{"compound": "free-standing (001) slab of tetragonal (P42/nmc) ZrO2 with 6 cation layers", "system": "hkl in the 3.6 × 3.6 × 5.2 Å cell setting, 2 HF/26 Å² adsorbed on each face", "method": "HSE06 on r²SCAN+rVV10 geometries", "remark": "not checked against measurements", "energy of the crystal that it was cut from relative to the bulk monoclinic (P21/c) phase [meV per cation]": 95.3}
{"compound": "free-standing (001) slab of tetragonal (P42/nmc) HfO2 with 8 cation layers", "system": "2 oxygen per 25 Å² of each face exchanged for 2 fluorine apiece, indices for lattice parameters 3.6, 3.6 and 5.2 Å", "method": "one-shot HSE06 on r²SCAN+rVV10 orbitals and geometries", "remark": "not checked against measurements", "energy of the crystal that it was cut from relative to the bulk monoclinic (P21/c) phase [meV per cation]": 155.5}
{"compound": "free-standing (110) slab of tetragonal (P42/nmc) Hf0.5Zr0.5O2 with 6 cation layers", "system": "indexed on a 3.6 × 3.6 × 5.2 Å cell, Hf and Zr in alternate planes, 1×2 cell, bare, held to its symmetry", "method": "r²SCAN+rVV10", "remark": "not checked against measurements", "energy of the crystal that it was cut from relative to the bulk monoclinic (P21/c) phase [meV per cation]": 94.9}